Computed values

crystal & symmetry & case & theory & remark & calculated bandgap energy [eV] \\
\hline
TiSn2S5Se & P3m1 & +0.75% uniaxial strain along [0001] & PBE+D3(BJ) & doubtful: the gap is so narrow that the bands may be crossed or inverted & 0.1 \\